FeCo₇ (space group Pmmm) was studied in PET-OMat-S (machine-learned potential), where its minimum optical phonon frequency ω_min at the Γ point (imaginary modes negative) equals 113.7 cm⁻¹.
Fr₃Bi (space group P6₃/mmc) was studied in PET-MAD-S 1.6 (machine-learned potential), where its minimum optical phonon frequency ω_min at the Γ point (imaginary modes negative) equals 16.87 cm⁻¹.
Within PBEsol, Y2PdZn (space group P4/mmm) is found to have a minimum optical phonon frequency ω_min at the Γ point (imaginary modes negative) of 89.43 cm⁻¹.
Within HSE06+D3(BJ), C₃₈H₄₀Cl₆N₆O₂S₂ (space group P1̄) (P = 2 GPa) (remark: doubtful: the cell isn't fully relaxed) is found to have a minimum optical phonon frequency ω_min at the Γ point (imaginary modes negative) of 33.96 cm⁻¹.
LiAgPb₂S₃ (space group Cm) was studied in PBEsol, where its minimum optical phonon frequency ω_min at the Γ point (imaginary modes negative) equals 43.31 cm⁻¹.
Within LC-ωPBE, Li₂PbCrO₄ (space group I4̄2m) is found to have a minimum optical phonon frequency ω_min at the Γ point (imaginary modes negative) of -42.72 cm⁻¹.
CaSnN2 (space group P4/nmm) was studied in PBEsol, where its minimum optical phonon frequency ω_min at the Γ point (imaginary modes negative) equals 48.55 cm⁻¹, its lowest photon energy hν with α ≥ 10 μm⁻¹ equals 2.246 eV, its R(589 nm) equals 26.02 %, its real part of the complex refractive index at 589 nm equals 3.038, its optical extinction coefficient at a wavelength of 589 nm equals 0.346 and its real part of the complex refractive index at 193 nm equals 2.311.
Ti₅Pt₄Au (space group P4/mmm) was studied in EAM (force field), where its minimum optical phonon frequency ω_min at the Γ point (imaginary modes negative) equals 31.14 cm⁻¹.